ZrHfO4 (#7), Si_{Hf}–F_{O} center, orthorhombic (polar), (001) planes occupied alternately by Hf and Zr, defect charge +1, O site with CN = 3, C1 local symmetry by HSE06 at r²SCAN's lattice → mean separation of the defect's silicon atom from 3 neighbouring oxygen atoms 1.626 Å, F–Hf bond length at the defect 2.071 Å
SiH2Cl adsorbed on Si-terminated NbSi2(10-12) precovered with 13.7 Si per nm², 1.53 nm² cell by rev-vdW-DF2 (remark: the surface itself rearranges; the layer has a lower arrangement that the search missed) → q_ads (Bader) -0.09 e, work function shift upon adsorption 0.18 eV, top harmonic vibrational frequency of the adsorbed species 2156 1/cm
zinc-blende GaAs (F-43m), Si on As's site next to a vacancy of As, charge 0, C1 symmetry, local vibrational mode: the 3rd highest of 3, mainly a stretch of Ga-Si by r2SCAN meta-GGA → harmonic frequency 350 1/cm, harmonic vibrational frequency (64-site supercell, single k-point) 350 1/cm, harmonic vibrational frequency with silicon-30 substituted for the defect's silicon-28 atom 341 1/cm
amorphous hydrogenated silicon-rich nitride (SiN:H) with 13 atomic percent hydrogen (simulation cell Si52N56H16), reaction Si-Si + H2 → Si-H + H-Si of one molecule with one Si-Si bond, at one 2.37 Å bond picked as typical, with the attacked Si bonded to 1 H, 2 N and 1 Si, and the leaving Si to 2 N and 2 Si at angles of 105°, 115° and 124° to the bond, with the molecule beside it, before it reacts by r²SCAN+rVV10 (remark: the glass is a bond-switching model) → attacked silicon to leaving silicon distance 2.40 Å, distance of the molecule's attacking hydrogen atom from the attacked silicon atom 2.33 Å, distance between the attacking H of the molecule and the transferred H 0.76 Å, leaving Si–transferred H separation 2.25 Å
wurtzite-type GaN with chromium substituted on 8.33% of the cation sites, stress-free, one Ga44Cr4N48 SQS, most favourable unconstrained ferroelectric reversal path identified in a cell of 48 f.u. by r²SCAN+rVV10 → transition-state volume per cation 23.24 Å^3, transition-state c/a ratio 1.632, calculated E_g (at the transition state) 0.52 eV
amorphous In2O3, O atom (bonded to 4 In; 2.55 Å from the defect) at two interstitial H from a split H2 (charge 0; as one H on metal and a hydroxyl; the metals nearest to either H are In at 1.9 Å, In at 2.1 Å, In at 2.6 Å, In at 2.6 Å and In at 3.1 Å) by LAK on r²SCAN geometries (remark: such values missed their lab check; a learned potential made the glass; includes a lasting rearrangement of the glass; the sign means little, as η is near 1) → ¹⁷O quadrupolar coupling constant C_Q 2.07 MHz
the reaction CH3CH2I* → CH3CHI* + H* on Ru(0001) precovered with 0.6 cymene per nm², 1.59 nm² cell, cymene: p-cymene by harmonic transition-state theory on rev-vdW-DF2 (remark: this method missed its lab check on clean surfaces' barriers; any barrier to entering the layer is left out; only an estimate, as no saddle converged; further bonds break past the saddle) → log10 of the reactive sticking probability at 300 °C, assuming no blocking by the layer -3.2
hydroxylated β-Ga2O3(010) with 5.8 terminal and 5.8 bridging OH/nm², reaction O-InMe(dmp)* + H2O → O-In(OH)(dmp)* + CH4 (co-reactant's ligand exchange; following O-H* + InMe2(dmp) → O-InMe(dmp)* + CH4; the grafted In is bonded to two OH of the surface; dmp = 3-dimethylaminopropyl), 1.37 nm² simulation cell by rev-vdW-DF2//r²SCAN+rVV10 (remark: r2SCAN+rVV10 missed its lab check on barriers; a higher saddle may lie on the way; the barrier may be largely the molecule's release from another site) → activation barrier relative to the adsorbed state 1.35 eV, TS energy vs. separated reactants 0.65 eV, activation energy of the reverse reaction starting from the adsorbed products 1.56 eV
Si dangling bond with N, N, O back bonds plus an extra SH, near the interface of Si4O5N2 and Si(001), depth in a-Si4O5N2 = 4.1 Å, relative to interface 1 by r2SCAN meta-GGA (remark: one site in one model; shallow levels aren't counted; a lower structure may be missing) → thermodynamically stable charge state across the entire band gap of Si 0.00 e
reactant complex of the gas-phase silylation Ti(N(CH3)2)4 + SiH2Cl2 → Ti(N(CH3)2)3(SiHCl2) + HN(CH3)2, total electron spin 0 by r²SCAN-D4//ωB97X-D3(BJ) (remark: not checked against measurements) → H − H(separated reactants) at 298 K -22.0 kJ/mol
near-interface Zn_Hf in an a-HfO2/a-In3GaZn2O8 stack, interface 1, depth 2.0 Å into a-HfO2, 8 oxygen neighbors by HSE06 hybrid DFT (remark: one site in one model; a metastable level; involves a charge at which the stack's own anions bond to each other; not converged with the cell's size; this method missed its lab check) → thermodynamic transition level ε(+2/+1) relative to the valence band maximum of amorphous In3GaZn2O8 1.76 eV, depth of the (+2/+1) defect level below the conduction band edge of amorphous In3GaZn2O8 0.51 eV, thermodynamic transition level ε(+2/+1) relative to the valence band maximum of amorphous HfO2 2.19 eV, depth of the (+2/+1) defect level below the conduction band edge of amorphous HfO2 3.36 eV
the reactant complex of the gas-phase protolysis SiH2IOH + H2O → SiH2(OH)2 + HI, singlet by ωB97X-D3(BJ) → ΔS with respect to the free reactants at 298 K and 1 bar -125.0 J/(mol K), net Hirshfeld charge on the first reactant moiety -0.08 e